| formula | space group | case | functional | barrier for electrons from CdTe by HSE06 [eV] | barrier for holes from CdTe by HSE06 [eV] | limiting barrier from CdTe by HSE06 [eV] |
|---|---|---|---|---|---|---|
| half-Heusler TiPtSn(110) surface | - | against: CdTe | band alignment (HSE06, as a correction to r²SCAN+rVV10) | 0.61 | -0.87 | -0.87 |
| NaZnAs(100) surface | P4/nmm, tetragonal | against: CdTe | band alignment (HSE06, as a correction to r²SCAN+rVV10) | 1.38 | -1.65 | -1.65 |